1. YGe3 [Cmcm]: r²SCAN+rVV10 hyperbolic bandwidth 0.00 eV, chroma in the L*a*b* color space 6, CIE 1976 lightness (L*) 84, CIE a* 0.00, b* value 6, minimum principal-axis plasma energy ħω_p,min 2.80 eV
2. BaPd3Sb2 [C2/m]: r²SCAN+rVV10 hyperbolic bandwidth 0.00 eV, chroma in the L*a*b* color space 9, CIE 1976 lightness (L*) 72.9, CIE a* 4, b* value 9, minimum principal-axis plasma energy ħω_p,min 2.17 eV
3. Th2Rh2Hg [P4/mbm]: DFT-r2SCAN hyperbolic bandwidth 0.00 eV, chroma in the L*a*b* color space 5, CIE 1976 lightness (L*) 80, CIE a* 2, b* value 4, minimum principal-axis plasma energy ħω_p,min 3.73 eV
4. Sc4CoGe8 [Pmm2]: DFT-r2SCAN hyperbolic bandwidth 0.00 eV, chroma in the L*a*b* color space 1, CIE 1976 lightness (L*) 77, CIE a* 1, b* value -1, minimum principal-axis plasma energy ħω_p,min 2.22 eV
5. Mg5Ag2 [Ibam]: DFT-r2SCAN hyperbolic bandwidth 0.00 eV, chroma in the L*a*b* color space 1, CIE 1976 lightness (L*) 93, CIE a* -1, b* value 1, minimum principal-axis plasma energy ħω_p,min 6.45 eV
6. HfTa3C4 [Cmmm]: DFT-r2SCAN hyperbolic bandwidth 0.00 eV, chroma in the L*a*b* color space 25, CIE 1976 lightness (L*) 72, CIE a* 10, b* value 23.2, minimum principal-axis plasma energy ħω_p,min 6.56 eV
7. Y5Co19P12 [P-62m]: DFT-r2SCAN hyperbolic bandwidth 0.00 eV, chroma in the L*a*b* color space 4, CIE 1976 lightness (L*) 77, CIE a* 0.00, b* value 4, minimum principal-axis plasma energy ħω_p,min 0.78 eV
8. Mg2Ir6B [Fm-3m]: DFT-r2SCAN hyperbolic bandwidth 0.00 eV, chroma in the L*a*b* color space 11, CIE 1976 lightness (L*) 84, CIE a* -4, b* value 10, minimum principal-axis plasma energy ħω_p,min 4.61 eV
9. HgSn3SbP [P2_1/m]: r²SCAN+rVV10 hyperbolic bandwidth 0.00 eV, chroma in the L*a*b* color space 1, CIE 1976 lightness (L*) 85, CIE a* -1, b* value 0.0, minimum principal-axis plasma energy ħω_p,min 3.08 eV
10. La3Cu2Ge4 [P-62m]: DFT-r2SCAN hyperbolic bandwidth 0.00 eV, chroma in the L*a*b* color space 6, CIE 1976 lightness (L*) 74, CIE a* -1, b* value 6, minimum principal-axis plasma energy ħω_p,min 2.35 eV
11. RhAuBi4 [P2_1/c]: r²SCAN+rVV10 hyperbolic bandwidth 0.00 eV, chroma in the L*a*b* color space 2, CIE 1976 lightness (L*) 85, CIE a* 0.00, b* value 2, minimum principal-axis plasma energy ħω_p,min 2.98 eV
12. Tb3Pt4Ga7 [C2/m]: DFT-r2SCAN hyperbolic bandwidth 0.00 eV, chroma in the L*a*b* color space 4, CIE 1976 lightness (L*) 82, CIE a* -1, b* value 4, minimum principal-axis plasma energy ħω_p,min 2.62 eV
13. TiPdSi [Pnma]: DFT-r2SCAN hyperbolic bandwidth 0.00 eV, chroma in the L*a*b* color space 2, CIE 1976 lightness (L*) 78, CIE a* 1, b* value 1, integrated solar absorptance A_sol of an optically flat surface 43 %
14. Cu5Au [Cmmm]: DFT-r2SCAN hyperbolic bandwidth 0.00 eV, chroma in the L*a*b* color space 9, CIE 1976 lightness (L*) 85, CIE a* 0.00, b* value 9, minimum principal-axis plasma energy ħω_p,min 7.96 eV
15. Ca4Rh3C5 [C2/m]: DFT-r2SCAN hyperbolic bandwidth 0.23 eV, chroma in the L*a*b* color space 2, CIE 1976 lightness (L*) 67.7, CIE a* 2, b* value 0.0, minimum principal-axis plasma energy ħω_p,min 0.41 eV
16. HgGeSe [Cmme]: r²SCAN+rVV10 hyperbolic bandwidth 0.14 eV, chroma in the L*a*b* color space 3, CIE 1976 lightness (L*) 81, CIE a* -1, b* value -2, minimum principal-axis plasma energy ħω_p,min 3.66 eV
17. PrNdSb2 [R-3m]: DFT-r2SCAN hyperbolic bandwidth 0.00 eV, chroma in the L*a*b* color space 1, CIE 1976 lightness (L*) 68, CIE a* 0.00, b* value -1, minimum principal-axis plasma energy ħω_p,min 2.31 eV
18. Y4Bi3Te [R-3m]: DFT-r2SCAN hyperbolic bandwidth 0.00 eV, chroma in the L*a*b* color space 1, CIE 1976 lightness (L*) 69, CIE a* -1, b* value 1, minimum principal-axis plasma energy ħω_p,min 2.69 eV
19. Ti4CoAg [P4/mmm]: DFT-r2SCAN hyperbolic bandwidth 0.00 eV, chroma in the L*a*b* color space 3, CIE 1976 lightness (L*) 81.6, CIE a* -1, b* value 2, minimum principal-axis plasma energy ħω_p,min 2.60 eV
20. Cu10In7 [C2/m]: DFT-r2SCAN hyperbolic bandwidth 0.00 eV, chroma in the L*a*b* color space 1, CIE 1976 lightness (L*) 84.9, CIE a* 0.00, b* value -1, minimum principal-axis plasma energy ħω_p,min 4.62 eV
21. Y2GeAs [Cmcm]: r²SCAN+rVV10 hyperbolic bandwidth 0.00 eV, chroma in the L*a*b* color space 6, CIE 1976 lightness (L*) 68, CIE a* -5, b* value -4, minimum principal-axis plasma energy ħω_p,min 2.26 eV
22. Ti4Pd15Au [P4/mmm]: DFT-r2SCAN hyperbolic bandwidth 0.00 eV, chroma in the L*a*b* color space 4, CIE 1976 lightness (L*) 85, CIE a* 1, b* value 3, minimum principal-axis plasma energy ħω_p,min 2.03 eV
23. CrPd2Cu [P4/mmm]: DFT-r2SCAN hyperbolic bandwidth 0.00 eV, chroma in the L*a*b* color space 4, CIE 1976 lightness (L*) 79, CIE a* 4, b* value 0.0, minimum principal-axis plasma energy ħω_p,min 4.38 eV
24. NdNi2Si2 [I4/mmm]: r²SCAN+rVV10 hyperbolic bandwidth 0.00 eV, chroma in the L*a*b* color space 11, CIE 1976 lightness (L*) 66, CIE a* 10, b* value -3, minimum principal-axis plasma energy ħω_p,min 4.56 eV